Relaxed structures from a DFT study of an O vacancy near the interface of amorphous Al2O3 on amorphous SiO2

They can include metastable forms and reference structures, such as a clean host or a free molecule. Learned potentials proposed many of the starting structures, and made any amorphous part.

A reaction's end (Al52HO147Si35, net moment 1 μB), relaxed in r2SCAN:
235
Lattice="11 0 0 0 11 0 0 0 24.3453" pbc="T T T"
Al 2.385 8.398 0.048
Al 5.343 0.988 0.131
Al 2.49 2.896 0.148
O 2.868 6.324 0.204
Si 7.113 7.398 0.243
O 1.041 1.93 0.375
Si 8.882 5.128 0.404
O 4.196 8.671 0.384
O 4.066 2.15 0.515
Al 5.983 4.801 0.581
O 2.407 10.277 0.608
Al 0.903 0.193 0.771
Al 10.503 2.781 0.842
O 7.634 4.33 1.14
O 9.427 1.511 1.183
O 6.052 6.528 1.175
Al 9.839 7.743 1.228
O 8.078 8.29 1.246
O 9.539 6.013 1.635
Al 3.854 9.979 1.632
O 5.141 0.183 1.743
O 1.849 7.979 1.694
O 2.625 3.691 1.775
Al 2.372 6.298 1.936
O 5.423 4.097 2.079
Al 4.159 2.937 2.187
O 10.907 3.526 2.393
O 0.625 10.838 2.514
Al 8.503 1.251 2.579
O 10.505 8.509 2.604
Al 7.4 9.079 2.831
O 7.49 10.822 2.792
Al 5.418 6.766 2.912
O 5.782 8.458 2.944
Al 1.252 9.163 2.884
Al 7.121 4.099 2.998
Al 10.305 5.129 2.99
O 1.174 5.521 2.953
O 7.078 2.259 3.101
Al 1.502 3.67 3.203
O 3.673 6.424 3.186
O 3.067 9.844 3.194
Al 5.921 0.852 3.268
O 4.41 1.981 3.639
O 8.749 4.367 3.69
Al 0.32 0.852 3.924
O 1.649 1.98 3.899
O 6.359 5.607 3.923
O 9.602 1.345 3.973
O 8.371 8.372 4.091
O 10.155 6.252 4.325
Al 10.184 7.98 4.336
O 2.75 4.057 4.443
O 0.97 8.526 4.523
Al 3.859 10.262 4.701
O 5.542 10.818 4.685
Al 3.016 5.745 4.786
Al 3.152 2.326 4.996
Al 9.413 2.371 5.408
O 10.872 3.328 5.403
Al 9.124 5.18 5.351
O 0.245 10.878 5.458
O 2.991 0.519 5.607
O 3.55 8.784 5.638
O 4.402 5.694 5.815
Al 6.215 5.933 5.756
Al 7.878 8.207 5.807
O 7.993 6.38 6.007
Al 1.86 8.31 5.985
O 8.374 3.638 6.063
O 1.986 6.571 6.142
O 7.969 10.034 6.112
Al 6.497 0.023 6.229
O 6.095 7.721 6.17
O 9.83 8.337 6.186
Al 9.69 10.42 6.442
Al 1.591 0.138 6.592
O 6.551 1.663 6.609
O 9.499 1.231 6.737
O 3.535 2.947 6.691
O 10.287 5.477 6.737
Al 4.721 8.508 6.915
Al 10.992 3.932 7.02
O 6.101 4.59 7.024
Al 7.11 3.161 7.156
Al 4.34 4.546 7.266
O 5.59 9.988 7.264
O 1.678 9.504 7.362
Al 9.809 6.912 7.622
O 1.269 1.449 7.701
O 1.562 4.23 7.681
Al 1.849 5.942 7.878
Al 2.522 2.796 8.246
O 10.118 10.476 8.187
Al 10.508 1.311 8.332
O 3.567 5.892 8.332
O 10.139 3.111 8.37
O 0.457 6.973 8.463
O 8.742 8.123 8.518
O 3.99 8.755 8.546
O 8.706 5.702 8.764
O 7.37 3.294 8.958
O 4.259 3.631 8.979
Al 2.421 9.389 9.024
Al 5.699 9.624 9.01
Al 8.919 9.717 9.225
Al 8.99 4.05 9.339
O 7.313 10.416 9.315
Al 7.729 7.004 9.423
O 5.043 0.138 9.718
O 6.216 7.943 9.652
Al 5.843 3.669 9.829
O 1.931 2.72 9.935
O 2.419 10.862 9.98
Al 3.738 5.348 10.125
O 1.767 5.461 10.132
O 10.827 1.036 10.177
Al 0.68 6.884 10.241
O 1.899 8.211 10.315
O 5.637 5.313 10.393
Al 6.662 0.671 10.508
Al 1.572 1.239 10.823
O 9.5 9.876 10.838
O 8.288 1.246 10.925
O 9.803 4.166 10.883
O 5.912 2.429 11.104
O 4.012 6.869 11.149
Al 4.022 10.841 11.118
Si 9.641 0.424 11.204
Al 1.52 3.961 11.249
O 7.784 6.771 11.16
O 10.325 7.27 11.186
Al 5.869 6.995 11.26
Si 2.936 7.99 11.629
O 3.325 4.159 11.668
O 3.705 9.327 11.878
O 5.812 10.943 11.942
O 3.074 0.978 12.086
O 0.941 2.376 12.193
O 7.604 4.007 12.208
Si 9.066 7.095 12.159
Si 9.188 4.305 12.378
Si 6.442 2.998 12.589
O 0.907 4.977 12.558
O 10.183 0.627 12.714
O 1.994 7.398 12.78
O 6.043 7.788 12.836
O 9.271 5.763 13.049
O 8.613 8.27 13.168
Si 10.782 2.016 13.312
O 5.32 3.911 13.316
Si 3.711 4.044 13.265
O 9.731 3.208 13.401
Si 6.108 0.283 13.497
O 6.862 1.732 13.508
Si 1.637 5.989 13.546
Si 3.248 1.12 13.719
Si 7.122 8.46 13.826
O 3.13 2.709 14.002
O 3.069 5.324 14.025
O 6.938 10.073 14.117
O 4.668 0.519 14.194
O 2.151 0.235 14.493
O 0.66 6.377 14.744
O 0.153 1.753 14.853
O 7.097 7.845 15.324
Si 1.051 0.651 15.612
O 0.234 10.378 16.132
Si 10.973 6.5 16.179
O 9.797 5.408 16.428
O 10.339 7.977 16.378
O 1.778 1.336 16.855
Si 6.962 7.965 16.934
Si 10.669 9.317 17.212
O 1.147 6.303 17.259
O 5.447 7.51 17.324
O 8.144 1.119 17.558
O 7.78 6.691 17.559
O 1.797 3.788 17.672
Si 8.837 5.485 17.745
Si 7.869 10.462 17.919
O 8.198 3.97 17.952
O 3.196 8.426 17.96
O 9.374 9.892 17.966
Si 1.883 2.263 18.151
Si 1.908 5.294 18.24
O 3.455 5.792 18.238
Si 4.234 7.228 18.321
O 0.673 8.982 18.419
Si 8.009 2.447 18.553
O 3.317 1.99 18.855
O 9.771 6.052 18.954
Si 2.145 9.026 19.025
O 6.527 2.197 19.209
O 0.761 1.821 19.259
O 2.5 10.547 19.35
O 7.148 10.61 19.388
O 1.156 5.277 19.689
O 9.057 2.359 19.817
O 4.694 7.323 19.887
Si 3.304 0.798 19.954
Si 6.315 0.832 20.082
O 4.792 0.349 20.226
Si 10.688 5.728 20.251
H 7.728 7.791 20.449
O 2.28 8.105 20.354
Si 0.809 1.423 20.85
O 9.748 4.66 21.004
Si 3.61 7.525 21.084
O 2.403 1.31 21.229
Si 9.537 3.103 21.191
O 0.064 0.067 21.298
O 10.957 6.812 21.387
O 6.7 1.119 21.593
O 10.995 2.555 21.66
O 3.34 6.177 21.918
O 4.231 8.623 22.094
O 9.923 8.979 22.127
O 8.437 2.881 22.353
Si 10.17 10.509 22.55
Si 10.996 7.853 22.609
O 8.791 0.307 22.759
Si 7.711 1.495 22.774
O 1.511 8.321 22.929
O 2.468 4.053 23.253
Si 3.408 5.349 23.303
Si 5.034 9.131 23.364
O 5.099 10.701 23.384
O 6.453 8.347 23.498
O 4.941 4.893 23.598
O 7.983 6.208 23.874
O 10.462 7.339 24.046
O 10.88 10.461 23.984
O 6.851 1.725 24.119
O 9.975 4.132 24.203

A reaction's end (Al52HO147Si35, net moment 1 μB), relaxed in r2SCAN under constraints:
235
Lattice="11 0 0 0 11 0 0 0 24.3453" pbc="T T T"
Al 2.391 8.399 0.05
Al 5.345 0.992 0.132
Al 2.493 2.901 0.148
O 2.872 6.327 0.203
Si 7.118 7.4 0.244
O 1.046 1.935 0.378
Si 8.886 5.13 0.404
O 4.202 8.673 0.385
O 4.069 2.154 0.517
Al 5.987 4.802 0.581
O 2.412 10.278 0.609
Al 0.909 0.196 0.768
Al 10.506 2.783 0.843
O 7.638 4.332 1.141
O 9.429 1.515 1.182
O 6.057 6.53 1.176
Al 9.842 7.745 1.229
O 8.081 8.292 1.248
O 9.543 6.015 1.636
Al 3.859 9.981 1.634
O 5.144 0.187 1.744
O 1.852 7.98 1.695
O 2.628 3.698 1.774
Al 2.374 6.298 1.936
O 5.427 4.1 2.079
Al 4.161 2.942 2.188
O 10.91 3.529 2.393
O 0.626 10.841 2.511
Al 8.504 1.253 2.576
O 10.507 8.513 2.604
Al 7.401 9.082 2.83
O 7.492 10.824 2.792
Al 5.421 6.767 2.912
O 5.784 8.461 2.943
Al 1.254 9.166 2.883
Al 7.124 4.101 2.998
Al 10.308 5.131 2.991
O 1.177 5.524 2.957
O 7.08 2.261 3.102
Al 1.504 3.672 3.203
O 3.676 6.425 3.185
O 3.068 9.847 3.194
Al 5.922 0.855 3.269
O 4.412 1.984 3.64
O 8.751 4.369 3.691
Al 0.321 0.854 3.921
O 1.651 1.982 3.898
O 6.362 5.609 3.924
O 9.603 1.347 3.97
O 8.371 8.374 4.091
O 10.154 6.255 4.325
Al 10.184 7.983 4.335
O 2.752 4.058 4.442
O 0.971 8.529 4.522
Al 3.86 10.264 4.701
O 5.542 10.82 4.685
Al 3.016 5.747 4.784
Al 3.153 2.328 4.995
Al 9.123 5.183 5.35
Al 9.412 2.373 5.405
O 10.872 3.329 5.402
O 0.245 10.881 5.455
O 2.99 0.521 5.607
O 3.55 8.784 5.636
O 4.401 5.697 5.815
Al 6.215 5.934 5.757
Al 7.877 8.209 5.806
O 7.994 6.382 6.01
Al 1.859 8.311 5.983
O 8.372 3.64 6.062
O 1.984 6.572 6.14
O 7.968 10.035 6.112
Al 6.496 0.024 6.23
O 6.095 7.722 6.168
O 9.83 8.339 6.185
Al 9.689 10.422 6.44
Al 1.589 0.14 6.59
O 6.549 1.663 6.611
O 9.498 1.233 6.734
O 3.533 2.949 6.69
O 10.287 5.478 6.735
Al 4.719 8.507 6.912
Al 10.99 3.932 7.02
O 6.099 4.591 7.024
Al 7.109 3.163 7.156
Al 4.337 4.547 7.265
O 5.588 9.987 7.262
O 1.675 9.505 7.359
Al 9.806 6.913 7.619
O 1.266 1.45 7.7
O 1.559 4.231 7.68
Al 1.844 5.943 7.874
Al 2.52 2.798 8.246
O 10.114 10.478 8.185
Al 10.505 1.313 8.329
O 3.562 5.891 8.331
O 10.135 3.112 8.37
O 0.454 6.975 8.46
O 8.739 8.123 8.514
O 3.986 8.755 8.543
O 8.705 5.702 8.763
O 7.366 3.295 8.957
O 4.254 3.629 8.977
Al 2.416 9.389 9.021
Al 5.694 9.623 9.007
Al 8.916 9.717 9.222
Al 8.987 4.051 9.34
O 7.308 10.414 9.313
Al 7.727 7.004 9.419
O 6.211 7.941 9.649
O 5.037 0.14 9.71
Al 5.837 3.667 9.827
O 1.925 2.722 9.935
O 2.413 10.863 9.976
Al 3.73 5.346 10.123
O 1.76 5.462 10.133
O 10.823 1.038 10.174
Al 0.675 6.886 10.238
O 1.893 8.213 10.312
O 5.63 5.309 10.393
Al 6.656 0.672 10.502
Al 1.566 1.241 10.821
O 9.497 9.877 10.835
O 8.283 1.245 10.92
O 9.796 4.163 10.886
O 5.908 2.428 11.103
O 4.005 6.869 11.142
Al 4.015 10.842 11.109
Si 9.636 0.425 11.2
O 7.779 6.766 11.155
O 10.319 7.27 11.184
Al 1.514 3.962 11.251
Al 5.863 6.986 11.254
Si 2.932 7.99 11.625
O 3.32 4.16 11.667
O 3.702 9.328 11.871
O 5.801 10.943 11.933
O 3.068 0.981 12.078
O 0.935 2.376 12.194
O 7.599 4.003 12.217
Si 9.059 7.094 12.155
Si 9.183 4.304 12.382
Si 6.437 2.991 12.59
O 0.902 4.978 12.561
O 10.177 0.628 12.711
O 1.99 7.399 12.777
O 6.031 7.76 12.838
O 9.266 5.765 13.048
O 8.599 8.271 13.158
Si 10.777 2.014 13.315
O 5.312 3.901 13.319
Si 3.704 4.045 13.264
O 9.729 3.209 13.407
Si 6.091 0.278 13.489
O 6.858 1.721 13.503
Si 1.634 5.993 13.546
Si 3.237 1.125 13.71
Si 7.107 8.442 13.823
O 3.114 2.713 13.997
O 3.067 5.328 14.024
O 6.894 10.05 14.108
O 4.657 0.528 14.187
O 2.143 0.235 14.482
O 0.657 6.384 14.745
O 0.147 1.745 14.856
H 8.89 10.984 15.171
O 7.103 7.834 15.323
Si 1.06 0.654 15.615
Si 10.975 6.508 16.183
O 0.272 10.375 16.161
O 9.798 5.418 16.435
O 10.341 7.986 16.386
O 1.797 1.355 16.843
Si 6.968 7.972 16.933
Si 10.676 9.319 17.23
O 1.153 6.31 17.258
O 5.451 7.519 17.321
O 8.154 1.135 17.566
O 7.785 6.705 17.572
O 1.803 3.797 17.672
Si 8.84 5.497 17.754
Si 7.88 10.475 17.916
O 8.198 3.983 17.961
O 3.199 8.43 17.961
O 9.385 9.903 17.984
Si 1.892 2.271 18.147
Si 1.914 5.302 18.24
O 3.461 5.799 18.238
Si 4.24 7.234 18.32
O 0.673 8.968 18.439
Si 8.013 2.461 18.56
O 3.323 1.997 18.856
O 9.776 6.06 18.963
Si 2.15 9.027 19.029
O 6.529 2.206 19.212
O 0.766 1.825 19.25
O 2.502 10.553 19.34
O 7.149 10.616 19.381
O 1.162 5.283 19.689
O 9.061 2.37 19.822
O 4.704 7.327 19.885
Si 3.307 0.801 19.951
Si 6.318 0.837 20.08
O 4.795 0.352 20.225
Si 10.697 5.733 20.256
O 2.293 8.111 20.36
Si 0.811 1.425 20.842
O 9.756 4.667 21.012
Si 3.623 7.528 21.084
O 2.403 1.308 21.225
Si 9.544 3.11 21.197
O 0.059 0.072 21.285
O 10.97 6.816 21.392
O 6.704 1.125 21.591
O 0.004 2.559 21.657
O 3.35 6.179 21.918
O 4.242 8.624 22.094
O 9.929 8.981 22.126
O 8.445 2.883 22.358
Si 10.172 10.514 22.543
Si 0.003 7.859 22.611
O 8.791 0.305 22.757
Si 7.714 1.497 22.773
O 1.518 8.327 22.931
O 2.472 4.056 23.252
Si 3.414 5.352 23.303
Si 5.041 9.134 23.366
O 5.103 10.705 23.385
O 6.46 8.351 23.5
O 4.946 4.895 23.599
O 7.988 6.21 23.875
O 10.467 7.345 24.048
O 10.889 10.474 23.974
O 6.854 1.728 24.119
O 9.98 4.136 24.204

A reaction's end (Al52HO147Si35, net moment 1 μB), relaxed in r2SCAN:
235
Lattice="11 0 0 0 11 0 0 0 24.3453" pbc="T T T"
Al 2.385 8.4 0.048
Al 5.342 0.989 0.13
Al 2.489 2.897 0.148
O 2.867 6.325 0.203
Si 7.113 7.399 0.243
O 1.041 1.932 0.375
Si 8.881 5.129 0.403
O 4.196 8.671 0.384
O 4.066 2.151 0.515
Al 5.982 4.802 0.581
O 2.407 10.278 0.608
Al 0.903 0.194 0.771
Al 10.502 2.782 0.842
O 7.633 4.332 1.14
O 9.427 1.512 1.183
O 6.052 6.53 1.175
Al 9.839 7.745 1.228
O 8.077 8.292 1.246
O 9.538 6.014 1.635
Al 3.854 9.98 1.632
O 5.141 0.184 1.743
O 1.849 7.981 1.694
O 2.624 3.692 1.774
Al 2.371 6.299 1.936
O 5.422 4.099 2.079
Al 4.158 2.939 2.187
O 10.907 3.528 2.392
O 0.624 10.84 2.513
Al 8.502 1.253 2.578
O 10.504 8.511 2.603
Al 7.399 9.081 2.83
O 7.49 10.823 2.792
Al 5.418 6.767 2.912
O 5.781 8.46 2.943
Al 1.252 9.165 2.884
Al 7.12 4.101 2.997
Al 10.305 5.13 2.99
O 1.173 5.523 2.954
O 7.078 2.261 3.101
Al 1.501 3.671 3.203
O 3.673 6.425 3.185
O 3.066 9.846 3.194
Al 5.92 0.854 3.268
O 4.41 1.983 3.639
O 8.748 4.368 3.69
Al 0.319 0.853 3.923
O 1.649 1.982 3.898
O 6.359 5.609 3.923
O 9.602 1.346 3.972
O 8.37 8.374 4.091
O 10.153 6.254 4.324
Al 10.183 7.981 4.335
O 2.75 4.058 4.442
O 0.97 8.528 4.522
Al 3.859 10.264 4.7
O 5.541 10.819 4.685
Al 3.016 5.746 4.785
Al 3.152 2.327 4.995
Al 9.123 5.182 5.35
Al 9.412 2.372 5.407
O 10.872 3.329 5.402
O 0.245 10.88 5.457
O 2.99 0.52 5.607
O 3.55 8.785 5.637
O 4.401 5.696 5.815
Al 6.214 5.934 5.756
Al 7.877 8.209 5.806
O 7.992 6.382 6.008
Al 1.86 8.311 5.984
O 8.373 3.64 6.063
O 1.985 6.572 6.141
O 7.969 10.035 6.111
Al 6.496 0.024 6.229
O 6.094 7.723 6.169
O 9.83 8.338 6.185
Al 9.689 10.422 6.441
Al 1.59 0.139 6.591
O 6.55 1.664 6.608
O 9.498 1.233 6.736
O 3.534 2.949 6.69
O 10.287 5.478 6.735
Al 4.72 8.509 6.914
Al 10.992 3.933 7.019
O 6.1 4.592 7.023
Al 7.11 3.163 7.156
Al 4.339 4.547 7.266
O 5.59 9.99 7.263
O 1.677 9.505 7.361
Al 9.808 6.914 7.621
O 1.268 1.45 7.701
O 1.561 4.231 7.68
Al 1.847 5.943 7.877
Al 2.522 2.798 8.246
O 10.117 10.478 8.186
Al 10.507 1.313 8.331
O 3.565 5.893 8.331
O 10.138 3.112 8.37
O 0.456 6.975 8.462
O 8.741 8.124 8.516
O 3.989 8.757 8.544
O 8.706 5.703 8.763
O 7.369 3.295 8.957
O 4.258 3.631 8.978
Al 2.42 9.39 9.023
Al 5.698 9.625 9.008
Al 8.919 9.718 9.224
Al 8.99 4.051 9.339
O 7.312 10.416 9.314
Al 7.729 7.005 9.421
O 6.215 7.943 9.65
O 5.043 0.139 9.717
Al 5.842 3.67 9.828
O 1.93 2.721 9.935
O 2.418 10.863 9.979
Al 3.736 5.349 10.124
O 1.765 5.462 10.133
O 10.827 1.037 10.176
Al 0.679 6.886 10.24
O 1.898 8.213 10.313
O 5.636 5.313 10.392
Al 6.661 0.672 10.507
Al 1.571 1.241 10.822
O 9.5 9.877 10.837
O 8.287 1.246 10.924
O 9.803 4.167 10.882
O 5.911 2.43 11.103
O 4.01 6.87 11.148
Al 4.022 10.842 11.117
Si 9.64 0.425 11.203
Al 1.519 3.962 11.249
O 7.782 6.771 11.158
O 10.324 7.271 11.185
Al 5.868 6.995 11.256
Si 2.935 7.99 11.627
O 3.324 4.16 11.667
O 3.703 9.328 11.876
O 5.811 10.943 11.942
O 3.075 0.98 12.085
O 0.94 2.376 12.193
O 7.604 4.007 12.206
Si 9.064 7.096 12.158
Si 9.188 4.306 12.377
Si 6.442 2.998 12.588
O 0.906 4.975 12.56
O 10.181 0.628 12.714
O 1.988 7.398 12.775
O 6.042 7.787 12.833
O 9.27 5.765 13.048
O 8.611 8.271 13.166
Si 10.781 2.017 13.311
O 5.319 3.911 13.315
Si 3.711 4.046 13.264
O 9.73 3.209 13.4
Si 6.107 0.284 13.496
O 6.863 1.732 13.506
Si 1.637 5.99 13.546
Si 3.248 1.123 13.717
Si 7.119 8.459 13.825
O 3.128 2.712 14
O 3.071 5.328 14.023
O 6.935 10.072 14.117
O 4.669 0.524 14.193
O 2.151 0.237 14.491
O 0.661 6.377 14.745
O 0.153 1.755 14.852
H 3.954 8.553 14.887
O 7.098 7.841 15.322
Si 1.052 0.653 15.61
O 0.235 10.379 16.129
Si 10.974 6.502 16.18
O 9.796 5.412 16.431
O 10.34 7.979 16.378
O 1.778 1.336 16.854
Si 6.961 7.968 16.932
Si 10.669 9.319 17.211
O 1.147 6.304 17.261
O 5.447 7.509 17.324
O 8.143 1.123 17.556
O 7.782 6.7 17.564
O 1.796 3.789 17.671
Si 8.836 5.491 17.748
Si 7.868 10.466 17.915
O 8.196 3.975 17.954
O 3.196 8.426 17.959
O 9.373 9.895 17.962
Si 1.883 2.263 18.15
Si 1.908 5.294 18.24
O 3.455 5.792 18.238
Si 4.233 7.228 18.32
O 0.673 8.985 18.418
Si 8.009 2.451 18.553
O 3.317 1.991 18.855
O 9.77 6.055 18.958
Si 2.145 9.027 19.024
O 6.527 2.199 19.21
O 0.762 1.82 19.258
O 2.502 10.548 19.349
O 7.149 10.61 19.385
O 1.156 5.276 19.689
O 9.058 2.361 19.816
O 4.694 7.324 19.887
Si 3.305 0.799 19.954
Si 6.317 0.832 20.081
O 4.793 0.35 20.225
Si 10.69 5.728 20.253
O 2.28 8.105 20.353
Si 0.81 1.422 20.85
O 9.748 4.661 21.005
Si 3.61 7.526 21.083
O 2.404 1.309 21.228
Si 9.537 3.104 21.191
O 0.065 0.067 21.298
O 10.96 6.811 21.389
O 6.702 1.118 21.592
O 10.996 2.555 21.659
O 3.34 6.178 21.918
O 4.23 8.623 22.093
O 9.923 8.978 22.127
O 8.438 2.881 22.352
Si 10.17 10.509 22.549
Si 10.997 7.853 22.609
O 8.792 0.306 22.76
Si 7.712 1.494 22.774
O 1.512 8.323 22.929
O 2.467 4.053 23.252
Si 3.407 5.35 23.303
Si 5.034 9.132 23.364
O 5.098 10.702 23.384
O 6.452 8.348 23.497
O 4.94 4.895 23.598
O 7.983 6.209 23.874
O 10.463 7.34 24.047
O 10.881 10.461 23.984
O 6.851 1.725 24.118
O 9.974 4.133 24.203

A reaction's end (Al52HO147Si35, net moment 1 μB), relaxed in r2SCAN:
235
Lattice="11 0 0 0 11 0 0 0 24.3453" pbc="T T T"
Al 2.382 8.45 0.044
Al 5.324 1.02 0.097
Al 2.466 2.93 0.13
O 2.859 6.374 0.195
Si 7.118 7.456 0.233
O 1.008 1.968 0.349
O 4.183 8.748 0.3
Si 8.893 5.205 0.419
O 4.041 2.173 0.485
Al 5.98 4.841 0.565
O 2.376 10.334 0.6
Al 0.863 0.232 0.771
Al 10.484 2.835 0.841
O 7.638 4.383 1.116
O 9.4 1.57 1.175
O 6.062 6.57 1.16
Al 9.844 7.806 1.231
O 8.083 8.354 1.231
Al 3.834 10.025 1.603
O 5.131 0.212 1.709
O 9.511 6.09 1.665
O 1.874 8.037 1.698
O 2.615 3.712 1.757
Al 2.367 6.348 1.927
O 5.418 4.123 2.052
Al 4.152 2.96 2.158
O 10.896 3.554 2.405
O 0.609 10.885 2.518
Al 8.487 1.288 2.573
O 10.511 8.556 2.61
Al 7.396 9.114 2.821
O 7.476 10.856 2.783
O 1.168 5.557 2.926
Al 5.42 6.796 2.901
O 5.779 8.489 2.925
Al 1.251 9.214 2.885
Al 7.114 4.129 2.982
Al 10.303 5.169 2.982
O 7.063 2.293 3.092
Al 5.907 0.879 3.247
Al 1.5 3.701 3.184
O 3.675 6.452 3.174
O 3.064 9.89 3.175
O 4.397 2.005 3.614
O 8.739 4.405 3.676
Al 0.303 0.896 3.929
O 1.643 2.012 3.885
O 6.348 5.628 3.912
O 9.578 1.363 3.971
O 8.366 8.385 4.073
O 10.162 6.273 4.332
Al 10.185 8.002 4.329
O 2.744 4.087 4.425
O 0.971 8.556 4.516
Al 3.851 10.289 4.686
O 5.532 10.845 4.67
Al 3.021 5.768 4.772
Al 3.137 2.348 4.975
Al 9.115 5.189 5.337
Al 9.388 2.361 5.423
O 10.862 3.289 5.419
O 0.228 10.903 5.454
O 2.975 0.537 5.594
O 3.546 8.801 5.611
Al 6.207 5.942 5.748
O 4.393 5.715 5.818
Al 7.87 8.216 5.786
O 7.99 6.39 6.005
Al 1.86 8.327 5.971
O 8.356 3.646 6.052
O 1.979 6.587 6.121
O 6.088 7.733 6.138
O 7.955 10.038 6.1
Al 6.485 0.031 6.217
O 9.822 8.35 6.174
Al 9.677 10.418 6.441
Al 1.579 0.148 6.583
O 6.537 1.669 6.603
O 3.513 2.962 6.67
O 10.286 5.468 6.718
O 9.466 1.222 6.75
Al 4.712 8.513 6.886
Al 10.97 3.916 7.024
O 6.088 4.598 7.014
Al 7.094 3.168 7.152
Al 4.325 4.544 7.258
O 1.667 9.509 7.346
O 5.579 9.991 7.251
Al 9.799 6.902 7.601
O 1.252 1.449 7.701
O 1.537 4.227 7.678
Al 1.823 5.939 7.837
Al 2.508 2.798 8.24
O 10.111 10.466 8.184
Al 10.492 1.302 8.335
O 3.527 5.86 8.332
O 10.115 3.1 8.373
O 0.443 6.962 8.45
O 8.749 8.108 8.512
O 3.97 8.736 8.516
O 8.701 5.682 8.738
O 7.342 3.286 8.956
O 4.237 3.592 8.962
Al 2.401 9.371 9.011
Al 5.69 9.594 8.99
Al 8.924 9.697 9.228
Al 8.964 4.036 9.337
O 7.306 10.368 9.322
Al 7.729 6.984 9.395
O 6.196 7.891 9.589
O 5.037 0.096 9.716
Al 5.808 3.62 9.835
O 1.911 2.72 9.928
O 2.407 10.847 9.96
Al 3.687 5.313 10.122
O 10.815 1.021 10.175
O 1.723 5.442 10.166
Al 0.646 6.869 10.233
O 1.858 8.203 10.308
O 5.585 5.263 10.389
Al 6.652 0.617 10.518
Al 1.566 1.231 10.802
O 9.508 9.853 10.841
O 8.276 1.207 10.925
O 9.766 4.149 10.884
O 5.894 2.367 11.102
O 7.75 6.722 11.126
O 3.964 6.856 11.094
Al 4.003 10.806 11.104
Si 9.638 0.401 11.209
Al 5.82 6.942 11.183
O 10.287 7.239 11.185
Al 1.492 3.948 11.268
Si 2.899 7.965 11.62
O 3.305 4.134 11.671
O 3.649 9.31 11.882
O 5.801 10.869 11.942
O 3.076 0.978 12.049
Si 9.017 7.054 12.145
O 0.924 2.361 12.175
O 7.567 3.946 12.216
Si 9.145 4.272 12.377
Si 6.425 2.913 12.598
O 0.893 4.936 12.614
O 10.179 0.612 12.72
O 5.949 7.747 12.734
O 1.976 7.357 12.781
O 9.229 5.73 13.045
O 8.518 8.21 13.157
Si 10.774 2.011 13.301
O 5.298 3.816 13.327
Si 3.696 4.003 13.266
O 9.7 3.18 13.395
Si 6.07 0.193 13.507
O 6.852 1.635 13.505
Si 1.644 5.958 13.576
Si 3.221 1.094 13.685
Si 7.004 8.34 13.784
O 3.086 2.676 13.995
O 3.088 5.298 14.029
O 4.629 0.485 14.177
O 6.816 9.936 14.158
O 2.103 0.193 14.409
O 0.18 1.795 14.838
O 0.721 6.349 14.823
O 6.889 7.534 15.19
Si 1.036 0.633 15.549
O 0.144 10.404 16.031
Si 0.023 6.511 16.25
O 10.412 7.992 16.436
O 9.812 5.479 16.541
O 1.818 1.23 16.807
Si 6.595 7.533 16.786
H 7.124 10.645 16.864
O 5.249 6.676 17.156
Si 10.664 9.388 17.193
O 1.127 6.239 17.388
O 7.763 6.758 17.579
O 8.582 1.536 17.7
O 1.484 3.637 17.709
O 3.18 8.088 17.832
Si 8.872 5.648 17.857
O 9.321 9.953 17.88
Si 8.078 10.987 17.921
Si 1.767 2.117 18.134
O 8.22 4.198 18.122
Si 1.724 5.1 18.346
Si 4.122 6.833 18.287
O 0.774 9.171 18.348
O 3.294 5.446 18.449
Si 8.144 2.722 18.725
O 3.205 1.996 18.873
Si 2.277 8.952 18.865
O 9.713 6.196 19.138
O 2.942 10.396 19.066
O 0.679 1.503 19.195
O 6.61 2.404 19.187
O 7.337 10.923 19.39
O 0.98 5.098 19.784
O 4.68 7.162 19.795
Si 3.372 0.72 19.864
O 9.108 2.57 20.018
Si 6.412 1.067 20.099
O 4.899 0.57 20.255
O 2.336 8.137 20.274
Si 10.627 5.75 20.401
Si 0.779 1.321 20.82
Si 3.653 7.527 21.011
O 2.347 0.964 21.127
O 9.713 4.754 21.293
O 10.786 0.21 21.417
Si 9.726 3.163 21.387
O 0.088 6.848 21.447
O 0.276 2.689 21.527
O 6.807 1.451 21.591
O 3.323 6.241 21.921
O 4.341 8.646 21.96
O 9.916 8.948 22.162
O 8.852 2.636 22.637
Si 0.058 7.902 22.647
Si 10.006 10.476 22.645
O 8.517 0.044 22.898
Si 7.757 1.466 22.879
O 1.554 8.45 22.903
O 2.472 4.097 23.245
Si 3.404 5.399 23.295
Si 5.049 9.18 23.284
O 5.134 10.756 23.304
O 6.457 8.391 23.483
O 4.941 4.951 23.581
O 8.023 6.287 23.869
O 10.576 7.383 24.102
O 10.776 10.477 24.051
O 6.832 1.79 24.16
O 10.034 4.249 24.253
